Computed values

HSE06 predicts that KBeN (Cmce) has a theoretical minimum vertical gap between the valence and conduction bands of 2.75 eV.